Computed values

When cubic BP(110) grown on hexagonal BaAgSb(10-10) is calculated with r2SCAN+rVV10, the work of separation is 0.83 J/m², the shortest distance across is 2.33 Å and the interface dipole is 1.24 eV. When the tetragonal AgInS2(110)/tetragonal CuGaSe2(110) interface is calculated with r2SCAN+rVV10 with HSE06 band edges (remark: not checked against measurements), the valence offset (film less substrate) is -0.62 eV and the conduction offset (film less substrate) is -0.53 eV. We ran r2SCAN+rVV10 with HSE06 band edges on the monoclinic Nb2O5(111)/tetragonal CaZnF4(112) interface and found that its valence offset (film less substrate) is 2.17 eV and its conduction offset (film less substrate) is -1.55 eV. When ZrSi(001)/Si(111) interface with Ga substituted for Si (incorporated dose: 1.95x10^14 at/cm2) is calculated with DFT-HSE06 (remark: the contact is strongly strained; an idealized interface; the same calculation in r2SCAN failed its lab check), the segregation energy (from the interior of Si) is -1.08 eV, the segregation energy (from the interior of ZrSi) is -0.70 eV and the partition energy (inside ZrSi less inside Si) is -0.38 eV. We ran r2SCAN+rVV10 on cubic Au(111) grown on hexagonal LaGa2(0001) and found that its work of separation is 2.78 J/m², its shortest distance across is 2.93 Å and its contact potential is 1.80 eV. We ran r2SCAN+rVV10 on Pm-3m HoMg(110) on R-3c LaAlO3(11-20) and found that its shortest distance across is 2.11 Å and its interface dipole is 0.94 eV. We ran r2SCAN+rVV10 on the cubic AlP(110)/cubic ZnSe(110) interface (remark: this method missed its lab check) and found that its conduction offset (film less substrate) is -0.12 eV. We ran r2SCAN+rVV10 on hexagonal InN(0001)A grown on trigonal MgI2(0001) and found that its work of separation is 0.29 J/m² and its shortest distance across is 3.33 Å.